PBEsol on HSE06 geometries predicts that an arsenic–oxygen defect pair (AsSi–OC) in 4H-SiC (4H polytype, charge +2, spin 1/2, on the hexagonal site of C and the quasi-cubic site of Si, about Cs symmetry, nucleus: C with 3 Si at 1.89 to 1.91 Å and 1 As at 1.90 Å, 1.9 Å from the atom with the most spin, mean of 2 alike) has an isotropic ¹³C hyperfine coupling a of 7.55 MHz, an axial ¹³C hyperfine coupling b (A∥ = a + 2b) of 7.64 MHz and a net spin on the atom (in its Voronoi cell) of 0.073 electrons.

DD-PBE0 on HSE06 geometries predicts that a substitutional titanium atom (TiC) in cubic diamond (C) (charge -1, spin 1/2, about D2d symmetry, nucleus: C with 3 C at 1.49 Å and 1 Ti at 1.85 Å, 1.85 Å from the atom with the most spin, mean of 4 alike) has an isotropic ¹³C hyperfine coupling a of -11.3 MHz, an axial ¹³C hyperfine coupling b (A∥ = a + 2b) of 0.79 MHz and a net spin on the atom (in its Voronoi cell) of 0.015 electrons.